r2SCAN on HSE06 geometries gives S on O's site next to Y on Hf's site in monoclinic HfO2 (P21/c) (charge 0, spin 1/2, on the O site with 3 Hf at a mean 2.08 Å, about C1 symmetry, nucleus: Hf with 7 O at 2.06 to 2.27 Å and 1 S at 2.76 Å, 2.76 Å from the atom with the most spin) (remark: this charge is never the stable one; the isotropic part lacks core polarization) an isotropic component of the ¹⁷⁷Hf hyperfine tensor of -10.3 MHz and an axial part (A∥ − A_iso)/2 of the ¹⁷⁷Hf hyperfine tensor of 0.29 MHz.